(11$\bar{2}$0)-oriented TiNbC$_{2}$ surface [#166], slab thickness = 6.2 Å by DFT (PBE) (remark: doubtful: it includes the strain energy of another functional's geometry) → surface energy per unit area 3.44 J/m²
AlN [Fm-3m], (001) surface, 12.2 Å film by DFT (r2SCAN) (remark: doubtful: it includes the strain energy of another functional's geometry) → surface energy per unit area 1.60 J/m²
NaAgCo2O4 [C2/m], (010) surface, 5.7 Å film by DFT (r2SCAN) (remark: doubtful: it includes the strain energy of another functional's geometry) → surface energy per unit area 1.68 J/m²
(110)-oriented full-Heusler LiPd$_{2}$Ge surface, slab thickness = 4.2 Å by PET-OMAD-S (machine-learned potential) → surface energy per unit area 0.92 J/m²